PBEsol + Landauer transport run on the Σ21 (541)[-111] symmetric tilt grain boundary in fcc Ag (remark: the same calculation in r2SCAN missed its lab check) finished: Sharvin-corrected specific resistance = 0.111 fΩ m², mean electron reflection probability = 9.02 %, conductance per area from the Landauer formula = 0.8151 ×10¹⁵ S/m²
LAK on r²SCAN geometries run on amorphous In-Ga-Zn-O (In:Ga:Zn = 1:4:1), O atom (bonded to 2 In and 2 Ga; to 2 In and 1 Ga without the defect; 3.16 Å from the defect) at an O vacancy holding two H (charge +2; as one H on metal and a hydroxyl; the missing O was bonded to 3 Ga; nearest metals Ga at 1.8 Å, Ga at 2.4 Å, Ga at 2.8 Å, Ga at 2.9 Å and Ga at 3.1 Å) (remark: such values missed their lab check; a learned potential made the glass) finished: C_Q(¹⁷O) = 4.05 MHz
r²SCAN-D4//ωB97X-D3(BJ) run on the gas-phase dissociative electron attachment e⁻ + SiH3Me → SiH3⁻ + CH3 (remark: not checked against measurements) finished: reaction threshold energy from thermochemistry at 0 K = 2.18 eV
r²SCAN with a full core hole run on amorphous In-Ga-Zn-O (In:Ga:Zn = 2:1:1), O atom (neighbours Ga at 1.86 Å (which has 4 O), Ga at 1.97 Å (5 O), In at 2.11 Å (6 O); 2.4 Å from the defect) at an O vacancy (charge 0; the missing O was bonded to 2 Ga and 1 Zn; nearest metals Zn at 1.5 Å, Ga at 1.6 Å, Ga at 2.3 Å, Ga at 2.5 Å and Ga at 3.4 Å), spectrum broadened by 1 eV, photon energies calibrated using the experimental ZnO peak (remark: not checked against measurements; a learned potential made the glass) finished: O K-edge absorption cross section at the 1st of 3 peaks = 0.89 Mb, O K-edge XANES peak height (absolute cross section, 2nd of 3 peaks) = 0.71 Mb, maximum cross-section of the 3rd of 3 peaks in the O K-edge absorption spectrum = 0.46 Mb
DFT-PBEsol run on hydroxylated (0001) surface of α-Al2O3 at a bridging OH coverage of 15.3 nm⁻², band of the O-H stretch of hydrogen-bonded OH bonded to two Al (the lower in wavenumber of 2 such; one mode per cell) at the reacting site after the step O-H* + Hf(OMe)4 → O-Hf(OMe)3* + MeOH, lateral cell size 1.4 nm² (remark: the product may have lower forms) finished: average bond length for the stretching mode = 1.004 Å
scalar-relativistic r²SCAN run on isolated neutral Cl–Fe diatomic system, spin treatment: unrestricted, state: lowest found finished: net number of unpaired spins at a separation of 1.1 Å = 3, net number of unpaired spins at a separation of 1.2 Å = 3, net number of unpaired spins at a separation of 1.3 Å = 3, net number of unpaired spins at a separation of 1.4 Å = 3, net number of unpaired spins at a separation of 1.5 Å = 3, net number of unpaired spins at a separation of 1.6 Å = 3
rev-vdW-DF2 run on the reaction cyclo[CH2CHCHCHCHCH]* → C6H6* + H* on Ni(111) (remark: this method missed its lab check) finished: reaction barrier measured from the adsorbed reactant = 0.34 eV
scalar-relativistic r²SCAN run on an isolated pair of neutral Cl and W atoms, lowest electronic state found, the interaction energy over the bare nuclei's repulsion (remark: not checked against measurements; lacks spin-orbit coupling, which matters here) finished: ratio of the interatomic potential to the unscreened nuclear Coulomb repulsion at 1 Å = 0.00726, ratio of the interatomic potential to the unscreened nuclear Coulomb repulsion at 1.1 Å = 0.00512, ratio of the interatomic potential to the unscreened nuclear Coulomb repulsion at 1.2 Å = 0.00354, ratio of the interatomic potential to the unscreened nuclear Coulomb repulsion at 1.3 Å = 0.00240, ratio of the interatomic potential to the unscreened nuclear Coulomb repulsion at 1.4 Å = 0.00158, ratio of the interatomic potential to the unscreened nuclear Coulomb repulsion at 1.5 Å = 0.000966
r²SCAN+rVV10 run on Hf-substituted wurtzite Al0.75Sc0.25N (cation-site fraction 6.25%) with compensating cation vacancies (cation-site fraction 2.08%), zero external stress, random alloy modelled by one Al32Sc12Hf3N48 SQS, no domain walls finished: e33 (clamped-ion) = -0.42 C/m2, e33 (internal-strain contribution) = 3.13 C/m2, clamped-ion elastic modulus C33 = 378 GPa
HSE06 on r²SCAN geometries run on amorphous In-Ga-Zn-O (In:Ga:Zn = 1:1:4), Ga atom (bonded to 5 O; 3.67 Å from the defect) at an O vacancy holding one H (charge +1; as H on metal; the missing O was bonded to 1 In and 3 Zn; nearest metals Zn at 1.9 Å, Zn at 1.9 Å, Zn at 1.9 Å, In at 2.4 Å and Zn at 3.4 Å) (remark: such values missed their lab check; a learned potential made the glass) finished: C_Q(⁷¹Ga) = -13.3 MHz
r²SCAN+rVV10 run on a free-standing (010) film of 6 cation layers cut from monoclinic (P21/c) Hf0.5Zr0.5O2, Hf and Zr in alternate planes, at -3% biaxial strain, bare (remark: not checked against measurements) finished: magnitude of the in-plane cation off-centering relative to the anions at the slab center = 0.028 Å, out-of-plane polar displacement of cations relative to anions at the film centre (magnitude) = 0.005 Å
r²SCAN+rVV10 run on amorphous CaMgSi2O6, reaction Si-O + H2O → Si-OH + H-O of one molecule with one Si-O bond, at one 1.59 Å bond picked as typical, with the attacked Si bonded to 4 O, and the leaving O to 1 Si and 2 Ca at angles of 129° and 130° to the bond (remark: this method missed its lab check on reaction energies; a learned potential made the glass; other bonds change too; the search is unsure in glasses with a metal; the attacked bond doesn't fully break) finished: reaction energy ΔE referenced to the isolated molecule and the bare glass, negative if favorable = 0.32 eV
HISS run on wurtzite zinc oxide, Mn(Zn) defect, M_tot = 4 μ_B at q = +1, M_tot = 5 μ_B at q = 0 finished: ΔQ in the one-dimensional configuration coordinate diagram (+1/0) = 1.71 amu^½ Å, ΔR_max between charge states +1 and 0 = 0.24 Å
rev-vdW-DF2 run on cleavage of cyclo[C(CH2CH3)(SiI2)CHCHCHCH]* into (EtCp)* and SiI2* on the Si-terminated (011) facet of IrSi (cell edges b < a < c) (remark: not checked against measurements) finished: surface reaction energy ΔE, each adsorbate in its own cell = 0.13 eV
r²SCAN+rVV10 run on Ge(100)-(2×1):H with one H per dimer atom, PCl3 adsorbed, lateral cell area: 1.28 nm² (remark: not checked against measurements) finished: molecular adsorption energy, E(surface + molecule) − E(surface) − E(molecule) = -0.34 eV
rev-vdW-DF2 run on splitting of surface-bound SiHN(C(CH3)(NCH3))(CH3) into surface-bound SiN(C(CH3)(NCH3))(CH3) and one hydrogen adatom on the (10-11) face of ruthenium (remark: this method missed its lab check; no saddle, as the path falls straight to the products) finished: Ea along the proposed path (from the adsorbed reactant) = 0.39 eV
DFT (r2SCAN) run on polar orthorhombic (Pca21) HfO2 with Cd on 9.38% of the cation sites and compensating vacancies on 4.69% of the O sites, stress-free, one quasi-random Hf29Cd3O61 cell finished: tr(ε^S)/3 (static, relative) = 24.5, static dielectric constant along the long a axis at fixed strain = 21.3, static relative permittivity εr along the b axis at constant strain = 23.6, εc at fixed strain (static, polar axis) = 28.6
rev-vdW-DF2 run on Ta in place of one Ni atom 2.1 Å below the Al/Ni-terminated NiAl(110) surface finished: height h of Ta above the top atoms of the bare surface = -1.79 Å, distance of Ta from the ideal lattice position = 0.35 Å, nearest Ta–Ni separation = 2.53 Å, nearest Ta–Al separation = 2.65 Å, Ta Bader charge = -0.29 e, Δr_max (host atoms) = 0.44 Å
one-shot HSE06 on r²SCAN+rVV10 orbitals and geometries run on Pbcn HfO2 (101) slab in vacuum (7 cation layers), Miller indices referred to a 4.9 × 5.7 × 5.2 Å cell, clean surface (remark: not checked against measurements; the k-mesh can miss a band edge) finished: electron affinity (E_vac − bulk EC), higher-E_vac face = 1.28 eV, bulk-referenced electron affinity (lower-vacuum-level side) = 0.97 eV
HISS run on an N vacancy near the interface of pseudomorphic Al0.25Ga0.75N on GaN(0001), 1.0 Å into the Al0.25Ga0.75N from interface 1, the Ga face, (0001), of GaN against Al0.25Ga0.75N, at a site bonded to 4 Ga (remark: one site in one model; the same calculation in HSE06 missed its lab check) finished: (+3/+1) charge transition level above the VBM of GaN = 0.91 eV, (+1/0) charge transition level above the VBM of GaN = 3.65 eV, (0/-1) charge transition level above the VBM of GaN = 3.70 eV
rev-vdW-DF2 run on HexSH adsorbed on bare W(110), coverage 0.88 per nm², reacted: split into C6H13S (on W) and H (on W), 1 S-H bond opened (remark: the same calculation in r2SCAN+rVV10 missed its lab check; other products may be lower) finished: adsorption energy with surface reaction, referenced to the gas-phase molecule (exothermic negative) = -3.62 eV
scalar-relativistic ωB97M-V run on isolated neutral Se–Pd diatomic system, lowest electronic state found, relative to the separated-atom limit (remark: not checked against measurements) finished: energy relative to the separated atoms at R = 0.3 Å = 9602.8 eV, energy relative to the separated atoms at R = 0.4 Å = 4529.2 eV, energy relative to the separated atoms at R = 0.45 Å = 3238.3 eV, energy relative to the separated atoms at R = 0.5 Å = 2301.4 eV, energy relative to the separated atoms at R = 0.6 Å = 1248.2 eV, energy relative to the separated atoms at R = 0.7 Å = 736.9 eV
optB88-vdW//rev-vdW-DF2 run on surface reaction SiClOH_ads → OH_ads + SiCl_ads on Mo5Si3(110), Si termination (remark: not checked against measurements) finished: surface reaction energy ΔE, each adsorbate in its own cell = 0.21 eV
ωB97M-V//r²SCAN+rVV10 run on H2O2 adsorbate on the (101) surface of α-cristobalite SiO2 with a single silanol coverage of 4.9 per nm², molecular adsorption, coverage 0.61 nm⁻² (remark: the same calculation in r2SCAN+rVV10 missed its lab check) finished: Ead (negative values indicate attraction to the surface) = -0.67 eV
DFT-PBEsol run on ZrSiO4 (I41/amd), interstitial Na, in the lowest form on its migration path (remark: not checked against measurements) finished: relaxation volume in charge state +1 with the Fermi level at the valence band maximum = 8.0 Å^3, ΔV_rel (q = +1, EF = EC) = 12.2 Å^3
scalar-relativistic r²SCAN run on an isolated pair of neutral Kr and Cd atoms, lowest electronic state found, head-on collision, by centre-of-mass energy (remark: not checked against measurements) finished: r_min at 1 eV = 2.536 Å, r_min at 3 eV = 2.170 Å, r_min at 10 eV = 1.795 Å, r_min at 30 eV = 1.482 Å, r_min at 100 eV = 1.166 Å, r_min at 300 eV = 0.918 Å
ωB97M-V//ωB97X-D3(BJ) run on gas-phase dissociative ionization e⁻ + AlMe2(tBu) → AlMe2⁺ + tBu + 2 e⁻ (remark: not checked against measurements) finished: reaction threshold energy from thermochemistry at 0 K = 9.03 eV
DFT (r2SCAN) run on adsorbed La atom on Si-terminated LaSi2(112) (ThSi2 type), bulk-truncated surface, most stable termination (remark: this method missed its lab check on pure metals' adatoms; a lower path may exist; uses lower magnetic states in which it wasn't relaxed; this ideal face wouldn't be stable in equilibrium) finished: activation energy for migration along [-110] = 3.05 eV, activation energy for diffusion along [-110] (formation + migration), stoichiometric crystal at 300 °C = 6.14 eV
DFT (r2SCAN) run on 2H-aluminum nitride, V(N)-O(N) pair, charge -2, atom: O with 3 Al at 1.80 to 1.90 Å, part of the defect finished: ground-state q_Bader(O) = -1.74 e
DLPNO-CCSD(T)/CBS//B3LYP-D4 plus ωB97M-V/SMD solvation run on the aqueous cleavage of the Si-O bond of SiF3-OSiH3 (a cluster model of SiO2) by water (helped by NH3), 3 further explicit waters, etchant at 1 mol/L, associative path (remark: this method missed its lab check) finished: free energy of the adduct INT4 relative to the isolated reactants at 25 °C = 24.7 kJ mol⁻¹, G(product complex) − G(separated reactants) at 25 °C = -18.4 kJ mol⁻¹
r²SCAN-D4/SMD//B3LYP-D4 with no outer waters run on aqueous ligand exchange [Ru(H2O)6]³⁺ + C6H4O2²⁻ → [Ru(C6H4O2)(H2O)4]⁺ + 2 H2O, ligand, in any protonation state: catecholate (remark: the same calculation in ωB97M-V/SMD missed its lab check; the method's mean absolute error on like measurements is 8.8 log units) finished: common logarithm of the equilibrium binding constant at 25 °C = 49.6
DFT (r2SCAN) run on amorphous In-Ga-Zn-O (In:Ga:Zn = 1:1:2), O atom (bonded to 1 In, 1 Ga and 2 Zn; 3.55 Å from the defect) at interstitial H (charge -1; as a hydroxyl; nearest metals Zn at 2.3 Å, Zn at 2.5 Å, Zn at 2.6 Å, In at 2.9 Å and Zn at 2.9 Å) (remark: such values missed their lab check; a learned potential made the glass; it may ionize in a larger cell; metals trap two of the electrons, and in HSE06 such forms are almost never as stable as charge +1; includes a lasting rearrangement of the glass; the sign means little, as η is near 1) finished: C_Q(¹⁷O) = 2.20 MHz, electric field gradient asymmetry parameter = 1